Computed values

| Crystal | Symmetry | System | Functional | r2SCAN+U BTE 4ph share of heat-carrying phonon scattering at room temperature [%] | Phonon mean free path at 50% cumulative lattice thermal conductivity at room temperature (BTE, r2SCAN+U) [nm] |
|---|---|---|---|---|---|
| Mn1 Ni3 O4 | Cmmm | temperature: 300 | r2SCAN+U | 8.0 | 133.0 |
| B2 Mo1 O6 Sc1 | R-3 | temperature: 300 | r2SCAN+U | 3.4 | 58.9 |